Computed values

[LAK] monoclinic C₄H₆O (C2/c, #15) (remark: doubtful: it includes the strain energy of another functional's geometry): formation energy = -0.3 eV per atom
[r2SCAN] rhombohedral Pb₃ZnS₃Se (R3m, #160): formation energy = -0.6 eV per atom
[r2SCAN] TlGaTe2 (Ama2): formation energy = -0.3 eV per atom
[r2SCAN] orthorhombic Al₄NAs₃ (Amm2, #38): formation energy = -0.6 eV per atom
[MACE-MPA-0 (machine-learned potential)] trigonal ordered Mg₀.₂₅Cd₀.₂₅Hg₀.₅Te (P3m1, #156): formation energy = -0.4 eV per atom
[PBEsol] hexagonal ScTiSnN (P6̄m2, #187): formation energy = -1.3 eV per atom
[MS0] trigonal LaLuAl₂O₆ (P3̄m1, #164) (remark: doubtful: it includes the strain energy of another functional's geometry): formation energy = -3.3 eV per atom
[r2SCAN] triclinic Cu₃Te₆BrCl₂ (P1, #1) (remark: doubtful: it includes the strain energy of another functional's geometry): formation energy = -0.3 eV per atom
[PET-OMat-S (machine-learned potential)] Ca6Mg2N (Fm-3m): formation energy = -0.3 eV per atom
[optB88-vdW] TaNb2Mo3 (I4/mmm) (remark: doubtful: it includes the strain energy of another functional's geometry): formation energy = -0.1 eV per atom
[r2SCAN] CoPt7 (I4/mmm) (remark: doubtful: it includes the strain energy of another functional's geometry): formation energy = -0.1 eV per atom
[r2SCAN] PbGe11 (C222): formation energy = 0.1 eV per atom
[r2SCAN+SOC] orthorhombic V₅PtC₂ (Immm, #71) (remark: doubtful: it includes the strain energy of another functional's geometry): formation energy = -0.5 eV per atom
[WC] monoclinic AuBiO₂ (P2₁/m, #11) (remark: doubtful: it includes the strain energy of another functional's geometry): formation energy = -0.8 eV per atom
[r2SCAN] Cu5Co3Ni6 (Cm): formation energy = 0.1 eV per atom
[LDA] tetragonal Cu₂O (P4₂/mnm, #136): formation energy = -0.4 eV per atom; vs expt.: Cu2O (Cu2O type, Pn-3m): formation enthalpy -167 kJ/mol (298 K)
[WC] tetragonal Cs₂NiF₅ (P4/mmm, #123) (remark: doubtful: it includes the strain energy of another functional's geometry): formation energy = -2.3 eV per atom
[vdW-DF-cx] tetragonal Sc₂Zn (I4/mmm, #139) (remark: doubtful: it includes the strain energy of another functional's geometry): formation energy = -0.2 eV per atom
[PET-OMAD-S+D3(BJ) (machine-learned potential)] Y5Sc3Bi6As2 (R-3m): formation energy = -1.0 eV per atom
[SevenNet-l3i5 (machine-learned potential)] MnPd2PtNi4 (P4/mmm): formation energy = 0.0 eV per atom
[r2SCAN] rhombohedral LiHoO₂ (R3̄m, #166): formation energy = -3.2 eV per atom
[PBEsol] tetragonal NiAgGa₄ (P4/mmm, #123): formation energy = -0.2 eV per atom
[r2SCAN] trigonal MgSnZn₄O₆ (P3, #143) (remark: doubtful: it includes the strain energy of another functional's geometry): formation energy = -1.8 eV per atom
[r2SCAN] rhombohedral PtNiPb₂O₆ (R3, #146): formation energy = -1.0 eV per atom
[RPA@r2SCAN] Pb2HfSnO6 (P4/mmm): formation energy = -2.2 eV per atom
[PBEsol] CoPtPdCu (F-43m): formation energy = 0.0 eV per atom
[PBEsol] In3GaTe3Se (Cm): formation energy = -0.3 eV per atom
[PET-OMat-S (machine-learned potential)] tetragonal Pb₃Sn₂Se₅ (I4/mmm, #139): formation energy = -0.5 eV per atom
[optB88-vdW] trigonal TiTa₂S₂Se₄ (P3m1, #156) (remark: doubtful: it includes the strain energy of another functional's geometry): formation energy = -1.0 eV per atom
[SevenNet-0+D3(BJ) (machine-learned potential)] trigonal Sr₃In₃Ge₂TaO₁₄ (P321, #150): formation energy = -2.3 eV per atom
[rMS-RPBEl] orthorhombic ordered Sr₂Al₂.₅Ga₀.₅ (Amm2, #38) (remark: doubtful: it includes the strain energy of another functional's geometry): formation energy = -0.2 eV per atom
[LDA] monoclinic Co₂Ag₂CuRu (C2/m, #12) (remark: doubtful: it includes the strain energy of another functional's geometry): formation energy = 0.5 eV per atom